When a shorted capacitor of tetragonal (P4mm) BaTiO$_3$ (001) on SrO-ended SrRuO$_3$(001) and under SrO-ended SrVO$_3$(001) (17 cation planes thick, ending in TiO2, cubic perovskite SrRuO3 and cubic perovskite SrVO3 strained to fit the film, abrupt single-domain model, polarized away from the top interface, planes counted from the interface that the polarization points away from) is calculated with r²SCAN+rVV10 (remark: not checked against measurements), the out-of-plane polar cation–anion displacement in cation layer 1 is 0.14 Å, the out-of-plane polar cation–anion displacement in cation layer 2 is 0.11 Å, the out-of-plane polar cation–anion displacement in cation layer 3 is 0.12 Å, the out-of-plane polar cation–anion displacement in cation layer 4 is 0.11 Å, the out-of-plane polar cation–anion displacement in cation layer 5 is 0.12 Å and the out-of-plane polar cation–anion displacement in cation layer 6 is 0.10 Å.
When a short-circuited TiC(111)/Zn$_{0.67}$Mg$_{0.33}$O(0001)/TiC(111) capacitor with a wurtzite film and Ti-terminated electrodes (t = 8 cation planes, chain-ordered alloy with zigzag chains of the less abundant cation, B1 TiC lattice-matched to the film by strain, single domain, numbering starting at the interface P points away from) is calculated with r²SCAN+rVV10 (remark: not checked against measurements; the electrode is strained by up to 6.1%; an interface reacted), the out-of-plane polar cation–anion displacement in cation layer 1 is 0.68 Å, the out-of-plane polar cation–anion displacement in cation layer 2 is 0.67 Å, the out-of-plane polar cation–anion displacement in cation layer 3 is 0.65 Å, the out-of-plane polar cation–anion displacement in cation layer 4 is 0.64 Å, the out-of-plane polar cation–anion displacement in cation layer 5 is 0.63 Å and the out-of-plane polar cation–anion displacement in cation layer 6 is 0.62 Å.
We ran r²SCAN+rVV10 on a shorted capacitor of wurtzite Al0.67Sc0.33N (0001) between Ti-ended TiN(111) electrodes (8 cation planes thick, ordered alloy with zigzag chains of the rarer cation, rock-salt TiN strained to fit the film, single domain, with 1/3 O added for each outermost cation at its top interface, polarized toward the top interface, planes counted from the interface that the polarization points away from) (remark: not checked against measurements; the electrode is strained by up to 5.6%) and found that its out-of-plane polar cation–anion displacement in cation layer 1 is 0.63 Å, its out-of-plane polar cation–anion displacement in cation layer 2 is 0.52 Å, its out-of-plane polar cation–anion displacement in cation layer 3 is 0.53 Å, its out-of-plane polar cation–anion displacement in cation layer 4 is 0.54 Å, its out-of-plane polar cation–anion displacement in cation layer 5 is 0.53 Å and its out-of-plane polar cation–anion displacement in cation layer 6 is 0.53 Å.
When a wurtzite AlN(0001) thin film sandwiched between IrAl(110) electrodes under short-circuit conditions (8 cation planes thick, CsCl-type IrAl strained to fit the film, abrupt single-domain model, polarized from bottom to top, with one N vacancy in the outermost layer at the top interface, one per 83 Å², neutral cell, planes counted from the interface that the polarization points away from) is calculated with r²SCAN+rVV10 (remark: not checked against measurements; the electrode is strained by up to 5.8%), the out-of-plane polar cation–anion displacement in cation layer 1 is 0.57 Å, the out-of-plane polar cation–anion displacement in cation layer 2 is 0.58 Å, the out-of-plane polar cation–anion displacement in cation layer 3 is 0.59 Å, the out-of-plane polar cation–anion displacement in cation layer 4 is 0.59 Å, the out-of-plane polar cation–anion displacement in cation layer 5 is 0.58 Å and the out-of-plane polar cation–anion displacement in cation layer 6 is 0.59 Å.
We ran r²SCAN+rVV10 on a w-AlN(0001) capacitor (Pt(111) electrodes, shorted, V = 0) (8 cation planes thick, fcc Pt strained to fit the film, single domain, with 1/3 O added for each outermost cation at its top interface, polarized toward the top interface, planes counted from the interface that the polarization points away from) (remark: not checked against measurements; an electrode reconstructed; an interface reacted) and found that its out-of-plane polar cation–anion displacement in cation layer 1 is 0.49 Å, its out-of-plane polar cation–anion displacement in cation layer 2 is 0.57 Å, its out-of-plane polar cation–anion displacement in cation layer 3 is 0.57 Å, its out-of-plane polar cation–anion displacement in cation layer 4 is 0.57 Å, its out-of-plane polar cation–anion displacement in cation layer 5 is 0.57 Å and its out-of-plane polar cation–anion displacement in cation layer 6 is 0.57 Å.
We ran r²SCAN+rVV10 on a shorted capacitor of wurtzite Al0.67Sc0.33N (0001) between Ru(0001) electrodes (10 cation planes thick, ordered alloy with zigzag chains of the rarer cation, hcp Ru strained to fit the film, abrupt single-domain model, planes counted from the interface that the polarization points away from) (remark: not checked against measurements) and found that its out-of-plane polar cation–anion displacement in cation layer 1 is 0.50 Å, its out-of-plane polar cation–anion displacement in cation layer 2 is 0.51 Å, its out-of-plane polar cation–anion displacement in cation layer 3 is 0.51 Å, its out-of-plane polar cation–anion displacement in cation layer 4 is 0.51 Å, its out-of-plane polar cation–anion displacement in cation layer 5 is 0.51 Å and its out-of-plane polar cation–anion displacement in cation layer 6 is 0.51 Å.
When a shorted capacitor of polar (Pca21) Hf0.5Zr0.5O2 (111) between Ru(0001) electrodes (6 cation planes thick, ordered alloy, hcp Ru strained to fit the film, abrupt single-domain model, polarization counted from cubic fluorite, with Ta in place of the metal of the electrode's first plane at its top interface, polarized away from the top interface, planes counted from the interface that the polarization points away from) is calculated with r²SCAN+rVV10 (remark: not checked against measurements; an electrode reconstructed), the out-of-plane polar cation–anion displacement in cation layer 1 is 0.18 Å, the out-of-plane polar cation–anion displacement in cation layer 2 is 0.21 Å, the out-of-plane polar cation–anion displacement in cation layer 3 is 0.20 Å, the out-of-plane polar cation–anion displacement in cation layer 4 is 0.21 Å, the out-of-plane polar cation–anion displacement in cation layer 5 is 0.20 Å and the out-of-plane polar cation–anion displacement in cation layer 6 is 0.26 Å.
We ran r²SCAN+rVV10 on a (001)-oriented ferroelectric PbZr$_{0.5}$Ti$_{0.5}$O$_3$ film (P4mm) sandwiched between short-circuited cobalt-terminated CoAl(001) electrodes (16 cation planes thick, ending in (Zr,Ti)O2 below and PbO above, ordered alloy, CsCl-type CoAl strained to fit the film, abrupt single-domain model, polarized toward the top interface, planes counted from the interface that the polarization points away from) (remark: not checked against measurements) and found that its out-of-plane polar cation–anion displacement in cation layer 1 is 0.33 Å, its out-of-plane polar cation–anion displacement in cation layer 2 is 0.41 Å, its out-of-plane polar cation–anion displacement in cation layer 3 is 0.33 Å, its out-of-plane polar cation–anion displacement in cation layer 4 is 0.44 Å, its out-of-plane polar cation–anion displacement in cation layer 5 is 0.33 Å and its out-of-plane polar cation–anion displacement in cation layer 6 is 0.44 Å.